Calculated properties

Within hybrid DFT (HSE06), cubic BaSrZnWO6 (F-43m, cubic) (remark: doubtful: it includes the strain energy of another functional's geometry) is found to have a ΔH_mix relative to Sr2ZnWO6 (Fm-3m) and Ba2ZnWO6 (Fm-3m) of 6.112 meV atom⁻¹.